Simulation summary

Formula & Symmetry & Case & Functional & Theoretical band gap [eV] \\
\hline
cubic perovskite CsCaF₃ & #221 & - & WC & 7.00 \\
tetragonal CaC₂ & #139 & under 15 GPa pressure & DFT (PBEsol) & 0.21 \\
rhombohedral AlBP₂ & #160 & +1% [112̄0] uniaxial strain & DFT (PBEsol) & 0.31 \\
K3LiI4 & Pm-3m & - & HSE06@PBE & 4.33 \\